Calculated properties

freestanding (111)-oriented Hf0.5Zr0.5O2 thin film 5 cation layers thick, cut from the ferroelectric orthorhombic Pca2_1 phase, polar axis c, Hf and Zr in alternate planes, with 4 × (O replaced by NH) on each face per 45 Å² cell
functional: r2SCAN+rVV10
remark: not checked against measurements; sensitive to the arrangement of H
vacuum level at the polarization's positive face minus that at its negative face: -1.32 eV
change in ionisation energy from the bare film (from the bulk band edge, mean of both faces): -1.86 eV

aluminum vacancy near the interface of (0001)-oriented Al0.25Ga0.75N with Al2O3, 4.1 Å into the Al0.25Ga0.75N from interface 2, the N face, (000-1), of Al0.25Ga0.75N against Al2O3, at a site bonded to 4 N
functional: TASK
remark: one site in one model; a metastable level in HSE06; a broken-symmetry spin state; the same calculation in HSE06 missed its lab check
transition level above valence band of Al0.25Ga0.75N (+1/0): 0.20 eV

clean (0001) face of Al2O3 in the alpha phase, N atom (in C6H18N3Zr; bonded to 2 C and Zr) of reacted ZrCp(NMe2)3 (split into C6H18N3Zr (on Al and O) and C5H5 (on Al)), coverage 0.73 per nm²
functional: PBEsol ΔSCF on r2SCAN+rVV10 geometries
remark: not checked against measurements; other products may be lower
core-level N 1s binding-energy shift (relative to N bonded to 2 C and Zr in gaseous ZrCp(NMe2)3, a mean over 3 such atoms): 0.16 eV

a free-standing (100) film of 6 cation layers cut from polar orthorhombic (Pca21) HfO2, polar axis c, 1×2 cell, bare, doped with 2 Nd for Hf and 1 O vacancy per 51 Å² cell, dopants in the second cation layer
functional: r2SCAN+rVV10
remark: not checked against measurements; the doped film is only metastable
solution energy (taking up hexagonal Nd2O3 and giving off monoclinic HfO2): 0.657 eV per Nd
change on doping in the vacuum-level step (face near the dopants minus far face): -0.96 eV

amorphous multicomponent oxide with In, Ga and Zn cations in a mole ratio of 4:1:1, O atom (bonded to 1 In and 2 Zn at 1.88 to 2.07 Å), defect-free, quenched sample 7
functional: LAK on r2SCAN geometries
remark: such values missed their lab check; a learned potential made the glass
quadrupole coupling C_Q of ¹⁷O: 4.87 MHz

monoclinic HfO2 (P2_1/c), H_i–V_O complex, on the O site with 4 Hf neighbours at a mean 2.20 Å, net spin 1 μB at charge 0 and 0 μB at charge -1, in a metastable form at charge 0
functional: DFT (r2SCAN)
remark: one charge is never the lowest (negative U)
mass-weighted displacement ΔQ between the charge states (0/-1): 4.22 amu^½ Å
largest displacement of an atom between the charge states (0/-1): 1.49 Å

Ru at the coincidence interface of Ir(111) with N-terminated wurtzite AlN(000-1), one solute atom per 0.77 nm², matched at 4:3 surface cells, rotated by 30°, AlN strained by 1% and 1%
functional: DFT-PBEsol
remark: the same calculation in r2SCAN missed its lab check; an idealized interface, with no sites tried inside the AlN; the fracture surfaces are metastable; includes a transfer of charge that parted faces wouldn't have
Rice-Wang change in the work of separation per solute atom (negative if embrittling) (solute on the AlN fracture surface): 0.36 eV

single interstitial Au atom in a-Ti47N33O20, relaxed from the largest voids, mean over sites
functional: DFT (r2SCAN)
remark: a learned potential made the glass
Bader charge of Au (at the easiest hop's saddle): -0.67 e
Bader volume of Au (at the easiest hop's saddle): 24.5 Å³
magnetic moment of Au (at the easiest hop's saddle): 0 μB
distance from Au to its nearest atom (at the easiest hop's saddle): 2.26 Å

gas-phase dissociative ionization e⁻ + Ti(NMe2)2 → Ti(NMe2) + NMe2⁺ (rearranged) + 2 e⁻
functional: PBE0-D3(BJ)//ωB97X-D3(BJ)
remark: not checked against measurements; a ground state's spin is unsure
thermochemical threshold energy at 0 K: 9.32 eV

NH2/NH-terminated β-Si3N4(0001) (6.0 NH2 nm⁻², 6.0 NH nm⁻²), band of the C-C stretch of CH2 bonded to C and Si (mixed with the C-C stretch of CH3 bonded to C; rock of CH3 bonded to C; the lower in wavenumber of 2 such; one mode per cell) at the reacting site after the step N-H* + Si(nPr)(OMe)3 → N-Si(nPr)(OMe)2* + MeOH, 1.5 nm² cell
functional: DFT-PBEsol
remark: the product may have lower forms
mean length of the stretching bonds: 1.528 Å

indium zinc oxide (amorphous, 5 In per 1 Zn), 60 In atoms, defect-free, quenched sample 7
functional: DFT (r2SCAN)
remark: not checked against measurements; a learned potential made the glass
standard deviation over atoms of the initial-state In 1s shift: 0.25 eV
lowest initial-state In 1s binding-energy shift (relative to their mean): -0.58 eV
highest initial-state In 1s binding-energy shift (relative to their mean): 0.74 eV

amorphous multicomponent oxide with In, Ga and Zn cations in a mole ratio of 2:1:3, random atom, defect-free
functional: HSE06 ΔSCF on r2SCAN geometries
remark: not checked against measurements; a learned potential made the glass
core-level Zn 2p binding-energy shift (relative to its element's mean in the defect-free film, mean over 14 sites): 0.11 eV
core-level Zn 2p binding-energy shift (relative to its element's mean in the defect-free film, lowest of 14 sites): -0.32 eV
core-level Zn 2p binding-energy shift (relative to its element's mean in the defect-free film, highest of 14 sites): 0.90 eV
scatter (1σ) of the core-level Zn 2p binding-energy shift (over 14 sites): 0.30 eV
core-level Zn 2p binding-energy shift (relative to its element's mean in the defect-free film, mean over the 11 sites where it's bonded to 4 O): 0.17 eV
core-level Zn 2p binding-energy shift (relative to its element's mean in the defect-free film, mean over the 3 sites where it's bonded to 5 O): -0.11 eV

β-Ga2O3, point defect Sb_Ga, on the Ga site with 6 O neighbours at a mean 2.00 Å, net spin 1 μB at charge +1 and 0 μB at charge 0
functional: DFT (r2SCAN)
remark: one charge is never the lowest (negative U); this method missed its lab check
transition level above valence band (+1/0): 2.51 eV
transition level below conduction band (+1/0): 0.51 eV

anatase TiO2 with 1 W for Ti and 2 N for O in 16 formula units, lowest arrangement found, stress-free, space group Pm, the ideal anatase cell's axes a ≤ b
functional: DFT-PBEsol
remark: the same calculation in r2SCAN+rVV10 missed its lab check
soft-mode frequency along a: 233 cm-1
soft-mode frequency along b: 208 cm-1
soft-mode frequency along c: 299 cm-1
soft-mode share of the ionic permittivity along a: 0.66
soft-mode share of the ionic permittivity along b: 0.17
soft-mode share of the ionic permittivity along c: 0.14

Si(100)-(2×1):F with F–Si–Si–F dimers, N atom (bonded to 2 C and Hf, and to Si of the surface) of intact adsorbed HfCp(NMe2)3, coverage 0.85 per nm²
functional: r2SCAN ΔSCF on r2SCAN+rVV10 geometries
remark: its lab check passed, but had no case like this; partly dissociated, with a bond stretched by over 18%; at best metastable, as a reacted form is lower
core-level N 1s binding energy (from the vacuum level of the adsorbate-free surface, calibrated to one measured line): 404.94 eV

ZrSiO4 (I41/amd), N on O's site, net spin 1 μB at charge +4 and 2 μB at charge +3
functional: HISS
remark: it has rearranged away from the named sites; the same atoms are lower as another defect; one charge is never the lowest (negative U); such values missed their lab check
relaxation energy (charge +4, from the geometry of charge +3): 4.58 eV
relaxation energy (charge +3, from the geometry of charge +4): 0.50 eV

MgO (Fm-3m), Ti on Mg's site, charge +1, spin 1/2, about D4h symmetry, nucleus: Ti with 6 O at 2.01 to 2.09 Å, part of the defect and with the most spin
functional: hybrid DFT (HSE06)
remark: transition-metal guests' couplings missed their lab check; much of the isotropic part may be the PAW potential's error; the orbital term is left out, and may be large
isotropic ⁴⁷Ti hyperfine coupling a: 43.8 MHz

ordered Sc0.125Al0.875N (Cm), point defect Au_Sc, an ordered alloy
functional: hybrid DFT (HSE06)
lowest stable charge: -2 e

bare zinc-blende ZnS(110), etch step *Zn + *SH + HCl(g) → *Zn-Cl + H2S(g) (HCl turning SH into H2S; once the site has reacted with 1 HCl), 1.22 nm² cell
functional: RPBE//r2SCAN+rVV10
remark: not checked against measurements; the product is barely a minimum
reaction energy (from the separated reactants to the adsorbed products, before desorption): 0.69 eV

zircon-type HfSiO4, Si_Hf–Si_Hf complex, in its lowest form at each charge
functional: DD-r2SCAN
remark: not checked against measurements
relaxation volume (charge +1, Fermi level at the valence band top): 9.2 Å³
relaxation volume (charge +1, Fermi level at the conduction band bottom): 13.1 Å³

clean W(110) surface, one impact of a neutral 50 eV Ar atom, incident at 55° from the normal, on a line that passes 1.28 Å from W at the top and 1.59 Å from W at the top, slab at 0 K, at the moment of the greatest force on the projectile
functional: r2SCAN+rVV10 on r2SCAN geometries
remark: not checked against measurements; one trajectory, not a mean
potential energy (relative to the slab at rest and the projectile far away): 13.58 eV

product complex of the gas-phase ligand exchange Ti(N(CH3)2)2Cl2 + Zn(C2H5)2 → Ti(N(CH3)2)2(C2H5)Cl + Zn(C2H5)Cl, singlet
functional: PBE0-D3(BJ)//ωB97X-D3(BJ)
remark: not checked against measurements
enthalpy at 298 K relative to the separated reactants: -48.3 kJ/mol

water-solvated [La(C2H5O7P2)(H2O)5] complex, distorted dodecahedral, singlet, ligand bound by 3 phosphoryl O, protonated at alcohol O and phosphoryl O; ligand, in any protonation state: 1-hydroxyethane-1,1-diphosphonate
functional: ωB97M-V/SMD//B3LYP-D4 with no outer waters
intrinsic atomic orbital charge on La: 1.69 e
intrinsic atomic orbital charge on the 1-hydroxyethane-1,1-diphosphonate ligand: -2.26 e
mean intrinsic atomic orbital charge per water ligand: 0.11 e
intrinsic atomic orbital charge on the most positive H: 0.428 e

Sn at the Σ5 symmetric tilt grain boundary on the (310) plane with [001] tilt axis in fcc Ir, substituting for Ir 1.8 Å from the boundary plane, one solute atom per 0.94 nm²
functional: DFT (r2SCAN)
remark: this method missed its lab check
segregation energy from a substitutional site in bulk Ir (negative if bound): -0.51 eV